Calculated properties

Calculations on decomposition of adsorbed CCCCC to adsorbed CCC and adsorbed C2 on Co/Si-terminated CoSi(100) with r²SCAN+rVV10//rev-vdW-DF2 (remark: the same calculation in rev-vdW-DF2 missed its lab check; the slab's lower magnetic state isn't used) yield an activation energy (Ea) relative to the adsorbed reactant state of 0.91 eV.

With r²SCAN+rVV10//rev-vdW-DF2, we obtain for the elementary step AlFI₂* → AlI₂* + F* at the Al/Ni-terminated (110) surface of NiAl (remark: the same calculation in rev-vdW-DF2 missed its lab check; a bond is so stretched that an adsorbate may be little more than its pieces) an activation energy (Ea) relative to the adsorbed reactant state of 1.08 eV.

With HSE06 on r²SCAN+rVV10 geometries, we obtain for the 180° polarization domain wall on the (110) plane of orthorhombic Hf₀.₅Zr₀.₅O₂ (space group No. 29, Pca2_1) (with the tetragonal pattern reversed and the polar layers in register, cations ordered in planes that alternate along b) (remark: not checked against measurements) a wall energy of 201.1 mJ/m² and a domain-wall propagation barrier for one step of the whole wall, O crossing the cation plane of 56.9 mJ/m².

With r²SCAN+rVV10, we obtain for Ti-doped wurtzite ZnO with Ti on 2.08% of cation sites and charge-compensating vacancies on 2.08% of cation sites (stress-free, one quasi-random Zn46TiO48 cell, lowest unconstrained path found for polarization reversal in 48 formula units) (remark: not checked against measurements) a switching barrier Eb of 57.5 meV per formula unit.

With rev-vdW-DF2, we obtain for the SiF* + H* → HF* + Si* step on the Si-terminated (112) facet of tetragonal WSi₂ (remark: not checked against measurements; the surface itself rearranges) a reaction energy at infinite separation of the adsorbed species of 1.44 eV.

With one-shot HSE06 on r²SCAN+rVV10 orbitals and geometries, we obtain for free-standing TiO₂ in the rutile structure (P42/mnm, (110) slab, thickness = 3 cation layers) (bare) (remark: this method missed its lab check; the k-mesh can miss a band edge) an ionisation potential from the bulk valence band maximum averaged over the two faces of 8.34 eV.

Calculations on an O atom (bonded to 3 In; 2.20 Å from the defect) at an O vacancy holding one H (charge +1; as H on metal; the missing O was bonded to 4 In; nearest metals In at 2.0 Å, In at 2.1 Å, In at 2.2 Å, In at 2.8 Å and In at 3.7 Å) in amorphous In-Ga-Zn oxide (In:Ga:Zn = 4:1:1) with r²SCAN (remark: not checked against measurements; a learned potential made the glass; without the cell's charged background, about 0.2 eV higher per unit of positive charge; with the core hole its sign may differ) yield an initial-state O 1s core-level shift (CLS) from the mean O binding energy in the defect-free film of -0.19 eV and an initial-state ΔBE(O 1s) vs. the same atom without the defect of -0.27 eV.

Calculations on an O atom (in CO2; bonded to C) of reacted CO2 (inserted into a surface Si-Si bond) on OH- and H-passivated Si(100)-2×1 (one of each per dimer, OH lining one side of the row and H the other) (coverage 0.85 per nm²) with PBEsol ΔSCF on r²SCAN+rVV10 geometries (remark: other products may be lower; less sure, as electrons probably drifted into a level that the hole pulls down) yield an O 1s binding energy (referenced to the vacuum level of the adsorbate-free surface, calibrated to one measured line) of 535.99 eV.

With rev-vdW-DF2, we obtain for Cu substituting for one Si atom at a depth of 1.4 Å in Si-terminated RhSi(011) (MnP structure) (axes b < a < c) (remark: this method missed its lab check on pure metals) a substitutional formation energy E_form (Cu supplied by solid copper, Si removed to solid silicon) of 2.37 eV and an energy of segregation from the corresponding site 4.2 Å deep to this site (negative if favorable) of -0.08 eV.

Calculations on Coᵢ migration in alpha-Al₂O₃ (path: the lowest for long-range travel within one plane, charge +1) with HSE (remark: the supercell may bias an open shell's anisotropy; not checked against measurements) yield a strain derivative of the migration barrier for biaxial strain in the (001) plane (tensile positive) of -72 meV/%, a (∂Em/∂ε)_min over orientations, uniaxial stress along [100], tension positive of -81 meV/% and a maximum strain derivative of the migration barrier over orientations, uniaxial stress along [100] (tensile strain positive) of 13 meV/%.

With HISS, we obtain for In-site Al with added H close to the a-Al₂O₃/a-In₃GaZn₂O₈ interface (6.6 Å into the amorphous In3GaZn2O8 from interface 1) (remark: one site in one model; includes a wider rearrangement of the stack; the same calculation in HSE06 missed its lab check) a thermodynamic transition level ε(+3/+1) relative to the valence band maximum of amorphous In₃GaZn₂O₈ of 1.22 eV.

Calculations on La2Te5 [Cmcm] (r2SCAN structure, axes a < c < b) with LAK + Boltzmann transport with a constant relaxation time (remark: the same calculation in r2SCAN missed its lab check on Hall coefficients for a constant mean free path; without dispersion, so weakly bound layers or chains may lie too far apart; the mean Hall coefficient's sign depends on the scattering that is assumed; may not be converged; so anisotropic that a polycrystal's value can lie far from the mean; numerically unsure, as it hardly conducts in one direction) yield an initial slope dρ_H/dB of the ordinary Hall resistivity for B ∥ a at 295 K (negative if electron-like) of -4.78 ×10⁻¹⁰ m³/C, an ordinary Hall coefficient R0 at 295 K in a weak field parallel to b (negative for electron-like carriers) of 1.01 ×10⁻¹⁰ m³/C, a RH (ordinary, B → 0, B ∥ c, T = 295 K, negative if electron-like) of -14.8 ×10⁻¹⁰ m³/C and a direction-averaged initial slope dρ_H/dB of the ordinary Hall resistivity at 295 K (negative if electron-like) of -6.20 ×10⁻¹⁰ m³/C.

Calculations on a substitutional nickel atom in alpha-Co with RPBE yield a local magnetic moment on the solute atom of 0.7 Bohr magnetons and a ΔM_tot (defective minus pristine cell) of -0.8 Bohr magnetons.

Calculations on an ordered monolayer of the carboxylic acid C12H24O2 (R-COOH → RCOO* + ½ H2, R = undecyl) on bare Cu(111) surface (4.55 molecules per nm², 1 per cell) with r²SCAN+rVV10 on rev-vdW-DF2 geometries (remark: not checked against measurements) yield a reaction energy per molecule relative to the uncoated surface and gas-phase molecules (negative = favorable) of -1.67 eV and a work function of the surface without the monolayer of 4.94 eV.

Calculations on the first transition state in the aqueous cleavage of the Si-N bond of Si(NHSiH3)3-NH2 (a cluster model of silicon nitride) by water (helped by H3PO4) (3 further explicit waters, etchant at 1 mol/L, associative path; at this point: Si-O forms) with ωB97M-V/SMD//B3LYP-D4 yield a Wiberg bond index (WBI) for the Si-N bond to the departing group of 0.52, a net atomic charge of the silicon centre from intrinsic atomic orbitals of 1.75 e, an IAO-derived partial atomic charge on the N being displaced of -0.76 e and a Wiberg bond order of the Si–O bond being formed of 0.07.

With HSE06 on r²SCAN+rVV10 geometries, we obtain for a freestanding (1̄01)-oriented monoclinic ZrO₂ (P21/c) thin film with a thickness of 3 cation layers (bare) (remark: not checked against measurements; the film left that phase as it relaxed, and what it became depends on the search; the k-mesh can miss a band edge) an IP (average of both sides) of 7.83 eV, an electron affinity averaged over both surfaces of 2.54 eV and a calculated bandgap (counting any surface states) of 5.29 eV.